Calculated properties

formula; space group; case; method; remark; work function [eV]
Pd8SbTe2; -; (100)-oriented film, about 7 Å thick (on the ordered crystal's own axes), with S for the outermost Te; HSE06; doubtful; 4.91
CaTaGe; P4/nmm; (101) surface, 7.2 Å film; optPBE-vdW; -; 2.79